Calculated properties

With RPBE, we obtain for InAs (indium monoarsenide) [#216] (tensile axis [111], superimposed isotropic tension held at 2 GPa, remaining stresses relaxed, with the hydrostatically expanded crystal as the stress and strain reference) a true tensile stress σ at ε = 1% of 0.68 GPa, a true tensile stress σ at ε = 2.5% of 1.63 GPa, a true tensile stress σ at ε = 5% of 3.05 GPa, a true tensile stress σ at ε = 7.5% of 4.18 GPa, a true tensile stress σ at ε = 10% of 4.90 GPa and a true tensile stress σ at ε = 11.9% of 5.08 GPa.

With a mean-field microkinetic model on r²SCAN+rVV10//rev-vdW-DF2 (worse than guessing on published processes), we obtain for thermal ALD of NiAl on Al-terminated NiAl(100) from NiCl2, then AlH3(N(CH3)3) (doses: 10 Pa for 2 s then 100 Pa for 10 s, with 5 s purges) (remark: this model missed its lab check; growth may be false or begin too cold, as the functionals may put it too far downhill; growth from the precursor alone may be false; saturation is unsure, as dense layers rebuild the surface; the cycles deposit an excess of the co-reactant's metal, off the film's composition; the amount may depend on the film's assumed reach; the co-reactant alone keeps depositing its own metal) a net per-cycle Al growth at 200 °C of 1400 atoms/nm² and a net per-cycle Ni growth at 200 °C of 24 atoms/nm².

Calculations on gaseous ZnMe(OSiH3) (name: methyl(siloxo)zinc) with G0W0@ωB97X-D3(BJ)//ωB97X-D3(BJ) (remark: not checked against measurements) yield a binding energy of occupied level 8 counted down from the HOMO, degenerate levels counted once of 18.3 eV, a binding energy of occupied level 9 counted down from the HOMO, degenerate levels counted once of 22.4 eV and a binding energy of occupied level 10 counted down from the HOMO, degenerate levels counted once of 29.2 eV.

With r²SCAN, we obtain for S at the coincidence interface of W(001) with TiN(001) (substituting on the most open W site, one solute atom per 0.80 nm², matched at 8:9 surface cells, rotated by 45°, TiN strained by -0.2% and -0.2%) (remark: not checked against measurements; an idealized interface, with no sites tried inside the TiN) an energy change on moving the solute from a substitutional site in bulk W to the segregation site of -1.47 eV.

Calculations on the gas-phase dissociation GaH(NMe2)2 → Ga(NMe2)2 + H with CCSD(T)//ωB97X-D3(BJ) (remark: not checked against measurements) yield a bond cleavage energy at 0 K of 3.52 eV.

Calculations on a Zn atom (bonded to 4 O; 3.39 Å from the defect) at an O vacancy (charge 0; the missing O was bonded to 4 Zn; nearest metals Zn at 1.2 Å, Zn at 1.5 Å, Zn at 2.6 Å, Zn at 3.0 Å and Zn at 3.0 Å) in indium zinc oxide (amorphous, 1 In per 3 Zn) with r²SCAN (remark: not checked against measurements; a learned potential made the glass; it may ionize in a larger cell; includes a lasting rearrangement of the glass; with the core hole its sign may differ) yield a Zn 1s binding energy shift in the initial-state approximation, relative to the Zn mean in the pristine film of 0.17 eV and an initial-state Zn 1s core-level binding energy shift relative to the same atom in the defect-free structure of 0.48 eV.

With r²SCAN+rVV10, we obtain for N2O on the chlorinated (-111) surface of monoclinic HfO2, carrying 2.3 terminal and 6.9 bridging Cl per nm² (intact molecule, surface coverage 0.76 nm^-2) (remark: not checked against measurements) an adsorption energy E_ads (negative = exothermic) of -0.23 eV.

Calculations on a C atom (in C2H5; bonded to 2 H and C, and to Si of the surface) of reacted ZnEt2 (split into C2H5Zn (on C and Si) and C2H5 (on Si)) on clean 4H-SiC (11-20) (surface concentration Γ = 0.93 nm⁻²) with PBEsol ΔSCF on r²SCAN+rVV10 geometries (remark: not checked against measurements; other products may be lower) yield a C 1s CLS relative to C bonded to 2 H, C and Zn in gas-phase DEZ of -0.53 eV.